compound; symmetry; method; remark; result
Cs2TiBr4Cl2; C2/m; r2SCAN+rVV10 shifted to the HSE06 gap; -; "absorption threshold for vertical transitions at α = 1 μm⁻¹ 2.94 eV; computed E_onset − E_g 0.19 eV; absorption threshold for vertical transitions at α = 10 μm⁻¹ 3.02 eV; linear absorption coefficient (direct transitions, 589 nm) 0.00 per μm; theoretical maximum power conversion efficiency of a 0.5 μm thick solar cell from direct absorption 5.6 %"
Ca2RhB10; Pbam; r2SCAN meta-GGA; -; "imaginary part of the interband dielectric function at 3 eV 7.9; imaginary part of the interband dielectric function at 5 eV 5.1"
Ca2Au6Zn3; R-3c; r2SCAN meta-GGA; -; ⟨ε_2^inter⟩ (800–2500 nm) 38
LaCoIrSi2; I-4m2; r2SCAN meta-GGA; -; formation energy -0.89 eV/atom
C18H12BrN5O; P-1; r2SCAN+rVV10; -; formation energy 0.05 eV/atom
K2Er2HfSe6; C2/m; r2SCAN+rVV10; -; "electron effective mass along b 0.37 mₑ; m_e* (⊥ bc) 0.67 mₑ; electron effective mass along the c axis 1.4 mₑ"
Li2CdMoF8; C2/m; HSE06 hybrid DFT; -; computed band-gap energy 2.25 eV
KIrAsO6; P312; r2SCAN meta-GGA; -; "As 4p orbital occupancy per atom 1.1; As 4p-band center vs. VBM (occupied states) -5.80 eV; O 2p orbital occupancy per atom 4.8; O 2p-band center vs. VBM (occupied states) -3.19 eV"
La4Ir2Pd; C2/m; r2SCAN meta-GGA; metallic, and in good metals electrons carry most of the heat; "Pugh's ratio B/G 3.15; longitudinal sound velocity 3.02 km/s; transverse wave speed c_T 1.42 km/s; average sound velocity 1.60 km/s; Θ_D 154 K; glass limit of κ_lat 0.34 W m-1 K-1"
TlVAsI6; P312; r2SCAN+U+rVV10 shifted to the HSE06 gap; -; "computed E_onset − E_g 0.13 eV; absorption threshold for vertical transitions at α = 10 μm⁻¹ 3.00 eV; linear absorption coefficient (direct transitions, 589 nm) 0.00 per μm; theoretical maximum power conversion efficiency of a 0.5 μm thick solar cell from direct absorption 13.9 %"
Hf2PdPt; Pmn2_1; r2SCAN meta-GGA; -; volume 18.6 Å^3/atom
Ti5Zn2C3; R-3m; r2SCAN meta-GGA; -; "electric field gradient V_zz at Zn -10.6 ×10²¹ V/m²; asymmetry parameter of the electric field gradient at Zn 0.00; magnitude of the Zn quadrupole coupling constant 31.2 MHz; highest nuclear quadrupole resonance frequency of zinc 9.36 MHz"